DFT results

optB88-vdW//rev-vdW-DF2 predicts that the reaction H2O* → OH* + H* on Si-terminated IrSi(011) (axes b < a < c) precovered with 5.1 OH per nm² (cell cross-section 1.57 nm^2) (remark: the same calculation in rev-vdW-DF2 missed its lab check on clean surfaces' barriers) has an Ea from the adsorbed reactant of 1.07 eV and an ETS − E(gas-phase reactant) of 0.34 eV.